- La2AuGaSe5 (space group Cmc21): r2SCAN+rVV10 B0 56 GPa
- Sc2PdSn2 (space group C2/m): r2SCAN B0 89 GPa
- Mg₃Au₄Zn₂ (space group C2/m): r2SCAN B0 90 GPa
- Ca2PtGeSi2 (space group Fmmm): r2SCAN B0 77 GPa
- TaIrZn (space group P-62m): r2SCAN B0 234 GPa
- MnC₆O₆N₂H₆S₂F₆ (space group P1̄): r2SCAN+U+rVV10 B0 13 GPa
- RbVO(PO₄) (space group P2₁2₁2₁): r2SCAN+U B0 38 GPa
- Ca₆AgIn (space group I4/mmm): r2SCAN B0 24 GPa
- FeAlIrO₆ (space group P3̄1c): r2SCAN+U B0 194 GPa
- Sr₂Ni(SeO₃)₃ (space group P1̄): r2SCAN+U B0 49 GPa
- V5W4Ru (space group P4/mmm): r2SCAN B0 264 GPa
- Ca₃Cr₂O₇ (space group Cmc2₁): r2SCAN+U B0 165 GPa
- Ni₈SiAs₂ (space group C2/m): r2SCAN B0 191 GPa
- Rb₃CuS₂ (space group R3̄c): r2SCAN+rVV10 B0 21 GPa
- CoPt12Cu3 (space group P4/mmm): r2SCAN B0 245 GPa
- Ti₂FePt₂CuAl₂ (space group P4̄m2): r2SCAN B0 178 GPa